Simulation summary

| Compound | Symmetry | Theory | Remark | Energy of formation [eV per atom] |
|---|---|---|---|---|
| ZrNH | F-43m, #216 | DFT (LDA) | - | -1.42 |
| Cu3K2RbP2 | R-3m, #166 | r2SCAN+D4 | - | -0.38 |
| BiLa6O12 | R-3, #148 | MACE-MPA-0 (machine-learned potential) | - | -3.11 |
| NbLiO2 | R3m, #160 | vdW-DF-cx | - | -2.61 |
| LuSc2Co3C6 | C2 | r2SCAN+rVV10 | - | -0.43 |
| BaCuGe3 | I4mm | DFT (LDA) | - | -0.44 |
| ZrMoSe4 | P-6m2 | DFT-r2SCAN | doubtful: it includes the strain energy of another functional's geometry | -1.00 |
| GaSeI | C2/m, #12 | rVV10 | - | -0.67 |